formula & space group & system & functional & mean outward relaxation of the nearest neighbours around the defect [Å] & greatest distance moved by any host atom [Å] \\
\hline
TiVO₄ & #113 & neutral vanadium antisite on the titanium site, 24-site supercell & DFT (PBEsol) & -0.033 & 0.096 \\
ScPb₂NbO₆ & #38 & neutral vacant oxygen site (Va_O) (next to 2 Sc), 30-site supercell & DFT (PBE) & 0.149 & 0.197 \\
Mg₂In₃AlO₈ & #166 & neutral vacant indium site (Va_In), 28-site supercell & DFT (PBEsol) & 0.152 & 0.169 \\
HfGeO₄ & #15 & neutral germanium antisite on the hafnium site (Ge_Hf), 24-site supercell & DFT (r2SCAN) & -0.035 & 0.199 \\
Ga₅AlN₆ & #157 & neutral vacant nitrogen site (Va_N) (site 1 of 3), 36-site supercell & DFT (PBEsol) & -0.066 & 0.074 \\
ScGe₂SbTe₅ & #156 & neutral antimony antisite on the germanium site (Sb_Ge) (site 1 of 2), 36-site supercell & rev-vdW-DF2 & 0.079 & 0.127 \\
Be₁₂Ti & #12 & neutral vacant beryllium site (Va_Be) (12-fold site), 26-site supercell & DFT (PBE) & 0.013 & 0.124 \\
SnSi7 & Cmm2 & neutral Si vacancy (site 3 of 5), 24-atom cell & DFT (PBEsol) & -0.182 & 0.226 \\
GeBrI & #156 & neutral iodine antisite on the germanium site (I_Ge), 27-site supercell & rev-vdW-DF2 & 0.351 & 0.472 \\
rutile GeO2 & P42/mnm & neutral Ge vacancy, 24-atom cell & DFT (PBE) & 0.084 & 0.106 \\
Ba₂ZrSnO₆ & #225 & neutral tin antisite on the zirconium site (Sn_Zr), 40-site supercell & DFT (PBE) & -0.011 & 0.017 \\
HfZrTi₂O₈ & #6 & neutral hafnium antisite on the titanium site (Hf_Ti) (site 1 of 2), 24-site supercell & DFT (PBE) & 0.092 & 0.430 \\
Mg2ZnPAs & P3m1 & neutral P vacancy, 30-atom cell & DFT (PBE) & -0.015 & 0.315 \\
PtS & P42/mmc & neutral Pt vacancy, under -1% of biaxial strain in the (001) plane, 32-atom cell & DFT (PBEsol) & -0.029 & 0.176 \\
ordered AlP₀.₅As₀.₅ & #160 & neutral vacant aluminum site (Va_Al) (next to 3 As and 1 P), 28-site supercell & DFT (PBEsol) & -0.238 & 0.318 \\
HgZn₃Se₂Te₂ & #25 & neutral vacant tellurium site (Va_Te) (next to 2 Hg and 2 Zn), 32-site supercell & DFT (PBEsol) & -0.218 & 0.879 \\